{"formula": "tetragonal MoNa3O4", "sg": "I-42m", "case": "using the Na3CrO4 cell parameters", "xc": "TASK", "net spin moment [μ_B/atom]": 0.12}
{"formula": "NaTbS2", "sg": "R-3m", "xc": "DFT-r2SCAN", "net spin moment [μ_B/atom]": 1.50}
{"formula": "tetragonal CoCr4IrSi2", "sg": "P-4m2", "xc": "PBEsol+SOC", "remark": "doubtful", "net spin moment [μ_B/atom]": 0.25}
{"formula": "trigonal PtReS3Se", "sg": "P3m1", "xc": "DFT (LDA)", "net spin moment [μ_B/atom]": 0.11}
{"formula": "orthorhombic Al2Mn3Si", "sg": "Cmmm", "xc": "DFT-HSE06", "net spin moment [μ_B/atom]": 1.81}
{"formula": "monoclinic Au2Co2O6Te", "sg": "C2/m", "case": "biaxial ε_∥ = +4.5%, (010) plane", "xc": "LDA+U", "net spin moment [μ_B/atom]": 0.54}
{"formula": "tetragonal Fe7Mn", "sg": "I4/mmm", "xc": "OFR2", "net spin moment [μ_B/atom]": 1.99}
{"formula": "tetragonal MgMn4Se2Te3", "sg": "I-4m2", "case": "FM ordering", "xc": "B1WC", "net spin moment [μ_B/atom]": 2.00}
{"formula": "orthorhombic CsTe5UZr", "sg": "Pmma", "case": "+0.75% [001]/[010] shear strain", "xc": "DFT-r2SCAN", "remark": "doubtful", "net spin moment [μ_B/atom]": 0.26}
{"formula": "Sc4Mn2Fe2Si3Ge", "sg": "Pm", "case": "+3% biaxial strain in the (010) plane, other dimensions held", "xc": "DFT-PBEsol", "net spin moment [μ_B/atom]": 0.45}
{"formula": "trigonal Cs2H6MnNa", "sg": "P-3m1", "case": "↑↑ spin arrangement", "xc": "DFT-HSE06", "net spin moment [μ_B/atom]": 0.20}
{"formula": "rhombohedral Al4Pt2Ti", "sg": "R-3m", "case": "biaxial ε_∥ = +1.5%, (11-20) plane", "xc": "DFT-PBEsol", "net spin moment [μ_B/atom]": 0.10}
{"formula": "tetragonal O4TaTi", "sg": "I-4m2", "xc": "SCAN", "net spin moment [μ_B/atom]": 0.14}
{"formula": "tetragonal CoFeNi2", "sg": "I4/mmm", "case": "biaxial ε_∥ = -2.4%, (001) plane", "xc": "DFT-r2SCAN", "net spin moment [μ_B/atom]": 1.46}
{"formula": "LaMnTiSi2", "sg": "I-4m2", "case": "on the lattice of LaMnTiGe2", "xc": "DFT (LDA)", "net spin moment [μ_B/atom]": 0.25}
{"formula": "FeZn3O4", "sg": "Amm2", "case": "spins up-up-down", "xc": "DFT-PBEsol", "net spin moment [μ_B/atom]": 0.17}